At the transition-state theory on optB88-vdW//r²SCAN+rVV10 level, the reaction C5H7N2* + H2 → IMe + H* at a full inhibitor layer of 1,3-dimethylimidazol-2-ylidene (bound by IMe → C5H7N2* + ½ H2; 3.4 per nm²) on clean (100)-oriented TiN surface (supercell area 1.78 nm², p_gas = 10 Pa) (remark: r2SCAN+rVV10 missed its lab check on layers' densities and losses; a higher saddle may lie on the way) shows a log10(r_net / s⁻¹) per site at 150 °C, competing reactions neglected of -15.0, a log10(r_net / s⁻¹) per site at 250 °C, competing reactions neglected of -10.4, a log10(r_net / s⁻¹) per site at 350 °C, competing reactions neglected of -7.3 and a log10(r_net / s⁻¹) per site at 450 °C, competing reactions neglected of -5.2.
According to transition-state theory on HSE06-D3(BJ)//r²SCAN+rVV10, the reaction C6H6N* + H* → aniline at a full inhibitor layer of aniline (bound by aniline + OH* → C6H6N* + H2O; 3.3 per nm²) on (0001)-oriented hexagonal La2O3 with a hydroxyl-terminated surface carrying 10.0 OH sites per nm² (1.20 nm² of surface per supercell) (remark: r2SCAN+rVV10 missed its lab check on layers' densities and losses; other bonds change too; the loss may only thin the layer; the slab has a lower form; the surface has many forms, and lower ones may exist) has a log10(r_net / s⁻¹) per site at 150 °C, competing reactions neglected of 0.0, a log10(r_net / s⁻¹) per site at 250 °C, competing reactions neglected of 3.5, a log10(r_net / s⁻¹) per site at 350 °C, competing reactions neglected of 5.8 and a log10(r_net / s⁻¹) per site at 450 °C, competing reactions neglected of 7.3.
According to transition-state theory on rev-vdW-DF2//r²SCAN+rVV10, the reaction [C6H5O3P]H* + HfCl4 → [C6H5O3P]HfCl3* + HCl at a full inhibitor layer of phenylphosphonic acid (bound by PhPO3H2 + OH* → PC6H6O3* + H2O; 3.4 per nm²), less one molecule per cell, on amorphous SiO2 with 4.1 OH per nm² (1.45 nm² cell, gas at 10 Pa) (remark: not checked against measurements; from a constrained structure, not a true saddle; one patch of a glass that a learned potential made; the constraint may raise the top; the products lie above the transition state; the slab has a lower form; with estimated vibrations) has a log10(r_net / s⁻¹) per site at 150 °C, competing reactions neglected of 4.2, a log10(r_net / s⁻¹) per site at 250 °C, competing reactions neglected of 4.1 and a log10(r_net / s⁻¹) per site at 350 °C, competing reactions neglected of 4.1.
At the transition-state theory on rev-vdW-DF2//r²SCAN+rVV10 level, the reaction Ru(acac)2(CO)2 → C12H13O6Ru* + H* (by C-H scission; Ru(acac)2(CO)2 = bis(acetylacetonato)dicarbonylruthenium) on clean platinum (111) surface (supercell area 1.67 nm², p_gas = 10 Pa) (remark: this method missed its lab check on sticking probabilities; assumes that the H is carried off; its electronic state is in doubt; the adsorbed molecule has a nearly broken bond) shows a log10(r_net / s⁻¹) per site at 150 °C, competing reactions neglected of 3.8, a log10(r_net / s⁻¹) per site at 250 °C, competing reactions neglected of 4.1, a log10(r_net / s⁻¹) per site at 350 °C, competing reactions neglected of 4.0 and a log10(r_net / s⁻¹) per site at 450 °C, competing reactions neglected of 4.0.
According to transition-state theory on rev-vdW-DF2//r²SCAN+rVV10, the reaction O-H* + Hf(NMe2)4 → O-Hf(NMe2)3* + HNMe2 (Hf(NMe2)4 = tetrakis(dimethylamido)hafnium) at a full inhibitor layer of (dimethylamino)trimethylsilane (bound by SiMe3(NMe2) + H* → SiC3H9* + C2H7N; 2.3 per nm²) on hydroxylated rutile SnO2(110) (4.7 terminal and 4.7 bridging OH per nm²) (supercell area 1.29 nm², p_gas = 10 Pa) (remark: not checked against measurements; a product has no bond to the surface, and might desorb; a surface atom is drawn up, over an unknown barrier; from a constrained structure, not a true saddle; may be too low, as electrons probably enter the slab's coarsely sampled conduction band; sensitive to the slab's thickness; with estimated vibrations) has a log10(r_net / s⁻¹) per site at 250 °C, competing reactions neglected of -26.0 and a log10(r_net / s⁻¹) per site at 350 °C, competing reactions neglected of -22.7.
According to transition-state theory on r²SCAN+rVV10, the reaction SiH3(NSi2H6) → SiH3* + NSi2H6* at a full inhibitor layer of butanethiol (bound by BuSH → C4H9S* + ½ H2; 6.1 per nm²) on clean copper (111) surface (supercell area 1.48 nm², p_gas = 10 Pa) (remark: not checked against measurements; an inhibitor lifts off the surface, over an unknown barrier; from a constrained structure, not a true saddle; includes a rearrangement of the surface; the final products' energy is unknown; the inhibitors move aside, over an unknown barrier; with estimated vibrations) has a log10(r_net / s⁻¹) per site at 150 °C, competing reactions neglected of -42.1, a log10(r_net / s⁻¹) per site at 250 °C, competing reactions neglected of -34.4 and a log10(r_net / s⁻¹) per site at 350 °C, competing reactions neglected of -29.2.
At the transition-state theory on rev-vdW-DF2//r²SCAN+rVV10 level, the reaction O-H* + Hf(NMe2)4 → O-Hf(NMe2)3* + HNMe2 (Hf(NMe2)4 = tetrakis(dimethylamido)hafnium) at a full inhibitor layer of benzotriazole (bound by benzotriazole + OH* → C6H4N3* + H2O; 4.2 per nm²), less one molecule per cell, on amorphous HfO2 with 6.7 OH per nm² (1.19 nm² cell, gas at 10 Pa) (remark: not checked against measurements; a lower path may exist; a surface atom is drawn up, over an unknown barrier; an unconfirmed saddle; one patch of a glass that a learned potential made; with estimated vibrations) shows a log10(r_net / s⁻¹) per site at 150 °C, competing reactions neglected of -25.6, a log10(r_net / s⁻¹) per site at 250 °C, competing reactions neglected of -21.8 and a log10(r_net / s⁻¹) per site at 350 °C, competing reactions neglected of -19.1.
At the transition-state theory on optB88-vdW//r²SCAN+rVV10 level, the reaction SiH2(NEt2)2 → SiH(NEt2)2* + H* (SiH2(NEt2)2 = bis(diethylamino)silane) at a full inhibitor layer of butanethiol (bound by BuSH → C4H9S* + ½ H2; 6.1 per nm²), less one molecule per cell, on clean tungsten (110) surface (supercell area 1.48 nm², p_gas = 10 Pa) (remark: not checked against measurements; from a constrained structure, not a true saddle; the final products' energy is unknown; the inhibitors move aside, over an unknown barrier; the reference layer relaxed to a lower form; the top may be a constrained point on the way into the layer; with estimated vibrations) shows a log10(r_net / s⁻¹) per site at 150 °C, competing reactions neglected of -39.0, a log10(r_net / s⁻¹) per site at 250 °C, competing reactions neglected of -32.2 and a log10(r_net / s⁻¹) per site at 350 °C, competing reactions neglected of -27.5.
At the transition-state theory on ωB97M-V//r²SCAN+rVV10 level, the reaction Cl* + HfCp(NMe2)3 → NMe2* + Hf(C5H5)Cl(NMe2)2 (HfCp(NMe2)3 = (cyclopentadienyl)tris(dimethylamido)hafnium) on β-Si3N4(0001) with 6.0 Cl and 6.0 NH per nm² (1.50 nm² cell, gas at 10 Pa) (remark: r2SCAN+rVV10 missed its lab check on sticking probabilities) shows a log10(r_net / s⁻¹) per site at 150 °C, competing reactions neglected of -30.4, a log10(r_net / s⁻¹) per site at 250 °C, competing reactions neglected of -25.8, a log10(r_net / s⁻¹) per site at 350 °C, competing reactions neglected of -22.7 and a log10(r_net / s⁻¹) per site at 450 °C, competing reactions neglected of -20.4.
At the transition-state theory on HSE06-D3(BJ)//r²SCAN+rVV10 level, the reaction Ru(cymene)(chd·H)* + H2 → Ru(chd·H)(H2)* + cymene (with further changes of bonds) on Si(100)-(2×1), with one H on each dimer atom, carrying the product of Si-H* + Ru(cymene)(chd) → Si-Ru(cymene)(chd·H)* (supercell area 1.18 nm², p_gas = 10 Pa) (remark: not checked against measurements; a lower path may exist; other bonds change too; the precursor's own reaction is doubtful; with estimated vibrations) shows a log10(r_net / s⁻¹) per site at 150 °C, competing reactions neglected of -10.1, a log10(r_net / s⁻¹) per site at 250 °C, competing reactions neglected of -7.4, a log10(r_net / s⁻¹) per site at 350 °C, competing reactions neglected of -5.5 and a log10(r_net / s⁻¹) per site at 450 °C, competing reactions neglected of -4.2.
According to transition-state theory on optB88-vdW//r²SCAN+rVV10, the reaction [C4H9S]* + AlH3(NMe3) → H* + [C4H9S]AlH2(NMe3)* (AlH3(NMe3) = trihydrido(trimethylamine)aluminium) at a full inhibitor layer of butanethiol (bound by BuSH → C4H9S* + ½ H2; 5.7 per nm²), less one molecule per cell, on clean ruthenium (0001) surface (supercell area 1.57 nm², p_gas = 10 Pa) (remark: not checked against measurements; a higher saddle may lie on the way; an upper limit; other bonds change too; with estimated vibrations) has a log10(r_net / s⁻¹) per site at 150 °C, competing reactions neglected of 4.4, a log10(r_net / s⁻¹) per site at 250 °C, competing reactions neglected of 4.4 and a log10(r_net / s⁻¹) per site at 350 °C, competing reactions neglected of 3.9.
According to transition-state theory on ωB97M-V//r²SCAN+rVV10, the reaction O-H* + GaCl3 → O-GaCl2* + HCl at a full inhibitor layer of aniline (bound by aniline + OH* → C6H6N* + H2O; 4.5 per nm²) on amorphous Al2O3 with 7.2 OH per nm² (1.11 nm² cell, gas at 10 Pa) (remark: not checked against measurements; from a constrained structure, not a true saddle; one patch of a glass that a learned potential made; the slab has a lower form; the top may be a constrained point on the way into the layer; with estimated vibrations) has a log10(r_net / s⁻¹) per site at 150 °C, competing reactions neglected of -10.9, a log10(r_net / s⁻¹) per site at 250 °C, competing reactions neglected of -9.3 and a log10(r_net / s⁻¹) per site at 350 °C, competing reactions neglected of -8.1.